Simulation summary

LiCl (P6₃/mmc)
functional: PBE
electron effective mass: 0.48 m0

Mg₂ZnO₃ (P3̄m1)
functional: SevenNet-l3i5+D3(BJ) (machine-learned potential)
cell volume per atom: 9.5 Å^3/atom

GaAlNP (P3m1)
functional: PBE
remark: without LO-TO splitting
highest optical phonon frequency at Γ: 682 cm-1

Ca₃P₂ (P3̄m1), -2% uniaxial strain along [11-20]
functional: LDA
direction-averaged hole mass mh (harmonic mean): 0.489 m0
elastic strain energy: 1.328 meV per atom
uniaxial stress (+ tensile, − compressive): -0.792 GPa

wurtzite AlN (P63mc), -1.5% biaxial strain in the (11-20) plane
functional: SevenNet-l3i5+D3(BJ) (machine-learned potential)
elastic strain energy: 5.447 meV per atom
average in-plane stress (σxx + σyy)/2 (tensile > 0): -5.571 GPa

PdTa₂S₅, two-dimensional structure
functional: r2SCAN
ionization energy: 5.66 eV

alpha-cristobalite SiO₂ (P4₁2₁2), +2.25% shear strain between [110] and [001]
functional: non-SCC DFTB (tight binding)
elastic strain energy: 1.514 meV per atom
shear stress τ: 1.599 GPa

HfNbSe4 (P2/m), at 1 GPa
functional: r²SCAN+D3(BJ)
unit-cell edge length a: 6.093 Å
lattice constant b: 3.584 Å
c lattice constant: 6.236 Å
ρ_calc: 7.162 g/cc
average distance from each atom to its closest neighbor: 2.611 Å
shortest Se–neighbor distance in the first coordination shell: 2.604 Å

Zn₂SSe (R3m)
functional: HSE06@PBE
theoretical E_gap: 2.59 eV

greenockite (CdS)
functional: PBE
enthalpy of formation: -0.65 eV atom⁻¹
measured: formation enthalpy = -144.3 kJ/mol (wurtzite, 298 K)

Zr₂CoNiIn (Cmmm), +1.5% biaxial strain in the (001) plane, other dimensions held
functional: vdW-DF2
electronic density of states near the Fermi level (within about 0.2 eV): 0.676 states/eV per atom

bcc Nb
functional: CHGNet 0.3.0 (machine-learned potential)
bulk modulus B0: 132 GPa
measured: bulk modulus = 170.2 GPa (bcc)

WSSe (Cm)
functional: PBE+D3(BJ)
shortest S–neighbor distance in the first coordination shell: 2.401 Å
distance from S to its farthest first-shell neighbor: 2.420 Å

MnS2 (Fd-3m), +1.5% uniaxial strain along [111]
functional: SCAN
electronic density of states near the Fermi level (within about 0.4 eV): 0.164 states/eV per atom
spin polarisation of the electronic states near the Fermi level: -9.04 %
largest local spin magnetic moment μ_spin: 2.978 μB
measured: unstrained MnS2 (Pa-3): ordered moment = 5 μB (for Mn, 4.2 K)

MgZnO₂ (Cm)
functional: LDA
remark: doubtful: it includes the strain energy of another functional's geometry
enthalpy of formation: -2.19 eV atom⁻¹

MnBi₂Se₂Te₂ (R3m), +2% biaxial strain in the (0001) plane
functional: PBE+D3(BJ)
strain perpendicular to the (0001) plane: -2.154 %